Simulation summary

crystal & case & method & remark & activation energy for migration of the Zr interstitial or interstitialcy along [-101] [eV] & activation energy for migration of the Zr interstitial or interstitialcy along [1-21] [eV] \\
\hline
interfacial diffusion of Zr at the Ir(111)/α-quartz SiO2(0001) coincidence interface with O termination & matched at 13:4 surface cells, rotated by 13.9°, SiO2 strained by -0.4% and -0.4% & PBEsol & the same calculation in r2SCAN missed its lab check; an idealized interface; metastable, as the host can rebuild around the defect; the defect probably lies lower away from the interface; may depend on the cell's width & 1.63 & 1.63 \\